Calculated properties

When Ga3I3SeTe2Zn3 [P31m, trigonal] is calculated with rVV10, the lowest optical phonon at the zone centre (negative if imaginary) is 41.00 cm⁻¹.

We ran GGA-PBEsol on AuLaSi [I-4m2, tetragonal] and found that its lowest optical phonon at the zone centre (negative if imaginary) is 61.87 cm⁻¹, its resistivity from phonons at 300 K (in the basal plane) is 69.16 μΩ cm, its resistivity from phonons at 300 K (along c) is 136.8 μΩ cm, its electron-phonon coupling constant λ is 0.587 and its electrons' mean free path at 300 K is 2.828 nm.

We ran r²SCAN on ordered ZnS0.5Te0.5 [I-42d, tetragonal] and found that its lowest optical phonon at the zone centre (negative if imaginary) is 70.09 cm⁻¹.

We ran MACE-MPA-0 (machine-learned potential) on BaPbF6 [R-3m] (on the lattice of BaMoF6) and found that its lowest optical phonon at the zone centre (negative if imaginary) is -36.58 cm⁻¹.

When ScPbIO6 [P312] is calculated with MACE-MPA-0 (machine-learned potential), the lowest optical phonon at the zone centre (negative if imaginary) is 66.65 cm⁻¹.

We ran GGA-PBEsol on Pb5SSe3Te [R3m] and found that its lowest optical phonon at the zone centre (negative if imaginary) is 31.41 cm⁻¹.

We ran GGA-PBEsol on PdCuSn2 [Fm-3m] and found that its lowest optical phonon at the zone centre (negative if imaginary) is 47.31 cm⁻¹.

When TiPdS2 [P-6m2] is calculated with HSE, the lowest optical phonon at the zone centre (negative if imaginary) is 90.61 cm⁻¹.